Simulation summary

formula & space group & case & functional & remark & calculated energy gap [eV] \\
\hline
monoclinic ZrSi$_5$Ge$_6$ & No. 5 & - & DFT (PBE) & - & 0.36 \\
rocksalt LaN & No. 225 & uniaxial [001] strain of +2.4% & DFT-LDA & - & 0.00 \\
defect chalcopyrite CdGa2Te4 & I-4 & +0.75% uniaxial strain along [001] & GLLB-SC & - & 1.74 \\
hexagonal ordered InSe$_{0.5}$S$_{0.5}$ & No. 187 & uniaxial [11$\bar{2}$0] strain of -0.5% & HSE06 hybrid DFT & - & 1.16 \\
SnSi2O6 & C2 & -1.5% biaxial strain in the (001) plane & DFT (PBE) & - & 3.39 \\
rhombohedral ordered Sr$_{0.5}$Ca$_{0.5}$F$_2$ & No. 166 & (0001)-plane biaxial strain: +3% & B3LYP & - & 9.17 \\
SnSi3O8 & Immm & -2% biaxial strain in the (001) plane & MS2 & - & 4.29 \\
cristobalite-type BAsO$_4$ & No. 82 & +1.5% biaxial (110) strain at constant perpendicular cell length & HSE06@PBE & - & 6.45 \\
Cs$_2$AgSbCl$_6$ double perovskite & - & (001)-plane biaxial strain: +1.5% & HSE06@PBE & - & 2.05 \\
ReMo$_3$S$_5$Se$_3$ & Pm & +1.5% (001) biaxial strain, out-of-plane dimension fixed & GFN1-xTB (tight binding) & doubtful: it relaxed to a cell whose proportions differ from the given one's by over 8% & 0.00 \\
orthorhombic ordered W$_{0.6}$Mo$_{0.4}$ & No. 69 & (100)-plane biaxial strain: -3.6% & revPBE & - & 0.00 \\
tetragonal zirconium hafnium oxide Zr$_2$HfO$_6$ & No. 139 & pressure: 1.5 GPa & r2SCAN meta-GGA & - & 3.95 \\